Simulation summary

We ran r²SCAN, from the Fermi surface on Hf2PtCu (P21/m) and found that its average plasma frequency is 3.04 eV.
When Ag₅Al₄ (P1̄) is calculated with r²SCAN, from the Fermi surface, the average plasma frequency is 5.92 eV.
When Y₃Ni₂Ge₃ (Cmcm) is calculated with r²SCAN, from the Fermi surface, the average plasma frequency is 2.68 eV.
We ran r²SCAN, from the Fermi surface on FeNi₃Be₂ (P4/mmm) and found that its average plasma frequency is 5.89 eV.
When CoNi12Ge3 (P4/mmm) is calculated with r²SCAN, from the Fermi surface, the average plasma frequency is 2.24 eV.
We ran r²SCAN, from the Fermi surface on orthorhombic MnCoSi and found that its average plasma frequency is 3.00 eV.
We ran r²SCAN, from the Fermi surface on Y₂AsS (R3̄m) and found that its average plasma frequency is 4.99 eV.
When Y₂Ni₁₅Cu₂ (R3̄m) is calculated with r²SCAN, from the Fermi surface, the average plasma frequency is 3.12 eV.
We ran r²SCAN, from the Fermi surface on RbCo₂Al₉ (P6/mmm) and found that its average plasma frequency is 3.43 eV.
When LuIr₂Si (I4₁/amd) is calculated with r²SCAN, from the Fermi surface, the average plasma frequency is 2.71 eV.
We ran r²SCAN, from the Fermi surface on Co₃Si₂ (P3̄m1) and found that its average plasma frequency is 4.75 eV.
We ran r²SCAN, from the Fermi surface on YCu₄Al₂ (I4/mmm) and found that its average plasma frequency is 4.86 eV.
When ScHfSi₂ (Amm2) is calculated with r²SCAN, from the Fermi surface, the average plasma frequency is 3.52 eV.
We ran r²SCAN, from the Fermi surface on Mn2Fe3Al4 (P-3m1) and found that its average plasma frequency is 5.17 eV.
When La2ScSi2 (P4/mbm) is calculated with r²SCAN, from the Fermi surface, the average plasma frequency is 2.37 eV.
We ran r²SCAN, from the Fermi surface on Mn₄FeAl₅ (P4/mmm) and found that its average plasma frequency is 3.06 eV.